First-principles data

CaCdBi4O12 in Pm by LDA (remark: doubtful: it includes the strain energy of another functional's geometry) → excess enthalpy over a mechanical mixture of Pmn21 CaBi<sub>2</sub>O<sub>6</sub> and Pmn21 CdBi<sub>2</sub>O<sub>6</sub> -1.609 meV atom⁻¹